First-principles data

Formula & Symmetry & System & Functional & Remark & ΔHf [eV per atom] \\
\hline
IrAlO4 & Pmmm & Pmmm-ordered, unlike-pair fraction 50% & MACE-MPA-0 (machine-learned potential) & - & -1.75 \\
Sr2Ag2SeTeF2 & Cmm2 & - & r2SCAN+D3(BJ)-ATM+SOC & doubtful: it includes the strain energy of another functional's geometry & -2.22 \\
Y2Ni3MnGe4 & P-4m2 & - & MACE-MPA-0 (machine-learned potential) & - & -0.64 \\
V4C2SnPb & P-6m2 & - & DFT-LDA & doubtful: it includes the strain energy of another functional's geometry & -0.33 \\
Pu3Cd & P4mm & - & rev-vdW-DF2 & doubtful: it includes the strain energy of another functional's geometry & -0.11 \\
PdAgSn6 & R-3 & - & r2SCAN+rVV10 & doubtful: it includes the strain energy of another functional's geometry & 0.00 \\
Sn3SSe2Te3 & P3m1 & - & PET-OMat-S (machine-learned potential) & doubtful: it includes the strain energy of another functional's geometry & -0.18 \\
LuTiNO2 & Imma & - & HSE06 hybrid DFT & doubtful: it includes the strain energy of another functional's geometry & -2.73 \\
Al3B5N5P3 & P3m1 & - & SCAN+rVV10 & - & -0.34 \\
BaSrZr2O6 & R3m & - & SevenNet-0 (machine-learned potential) & - & -3.25 \\
Sc2Zn5Cd & Amm2 & - & MACE-MPA-0 (machine-learned potential) & - & -0.28 \\
WCr4 & I4/m & - & DFT (PBEsol) & - & 0.06 \\
In2Ga2Se3Te3 & P2/m & - & r2SCAN+D3(BJ) & - & -0.40 \\
Fe3Au5CoNi & Pm & - & DFT (PBEsol) & - & 0.17 \\
CuPbF6 & P-3 & - & DFT (PBEsol) & doubtful & -1.72 \\
NbRh & P2/m & - & DFT (PBEsol) & - & -0.42 \\
BeZn4Se3Te2 & Imm2 & - & r2SCAN meta-GGA & - & -0.70 \\
Cd2Mg3Se5 & I-4m2 & - & DFT-LDA & doubtful: it includes the strain energy of another functional's geometry & -0.91 \\
Rh8Co & I4/mmm & - & r2SCAN meta-GGA & doubtful: it includes the strain energy of another functional's geometry & 0.07 \\
Hf4C3S & Cmmm & - & DFT (PBEsol) & - & -1.13 \\
C10H8I2N2Pt & C2/c & - & DFT (PBEsol) & doubtful: it includes the strain energy of another functional's geometry & -0.09 \\
YTlSe2 & R-3m & - & r2SCAN meta-GGA & - & -1.63 \\
C5H13Cl3N2Mn & P21 & - & SevenNet-0+D3(BJ) (machine-learned potential) & - & -0.45 \\
TiMoSnS6 & R3 & - & r2SCAN+rVV10 & - & -0.87 \\
CaCoNiGe2 & P42/mmc & - & DFT (PBEsol) & - & -0.54 \\
CuPb4S2Te3 & I4mm & - & r2SCAN meta-GGA & doubtful: it includes the strain energy of another functional's geometry & -0.32 \\
USnO4 & I41/amd & - & DFT (PBEsol) & - & -2.29 \\
In6AlSb7 & R3m & - & PBEsol+D3 & - & -0.07 \\
Cu5Co6Ga & Cmmm & - & HSE06 hybrid DFT & doubtful: it relaxed to a cell whose proportions differ from the given one's by over 8% & -0.09 \\
Ta5C4N & R-3m & - & PET-OMat-S (machine-learned potential) & - & -0.70 \\
Cd4Zn3S6Se & R3m & - & PET-OMat-S+D3(BJ) (machine-learned potential) & - & -0.70 \\
K2Sb2TeSe3 & P1 & - & HSE06 hybrid DFT & - & -0.72 \\